surface-bound Si(CH3)2(OC(CF3)(CHC(CF3)(O))) on Ru(0001) | rev-vdW-DF2 | largest O-C bond length inside the adsorbate: 1.42 Å | longest C–C bond in the adsorbed species: 1.53 Å | largest C-F bond length inside the adsorbate: 1.37 Å
BH2OC(CH3)(CHC(CH3)(O)) surface species on Mo(111) | rev-vdW-DF2 | largest O-C bond length inside the adsorbate: 1.46 Å | longest C–C bond in the adsorbed species: 1.52 Å